Calculated properties

r2SCAN ΔSCF on r2SCAN+rVV10 geometries run on amorphous HfO2 with 6.7 OH per nm², Cl atom (bonded to Si, and to Hf of the surface; one of 2 alike) of intact adsorbed SiMeCl3, coverage 0.84 per nm² (remark: not checked against measurements; one small patch, and a learned potential made the glass; at best metastable, as a reacted form is lower; a bond of the surface opens) finished: core-level Cl 2p3/2 binding-energy shift (relative to Cl bonded to Si in gaseous SiMeCl3) = -2.90 eV, initial-state part of the Cl 2p3/2 shift (relative to Cl bonded to Si in gaseous SiMeCl3) = -1.51 eV, final-state (screening) part of the Cl 2p3/2 shift (relative to Cl bonded to Si in gaseous SiMeCl3) = -1.39 eV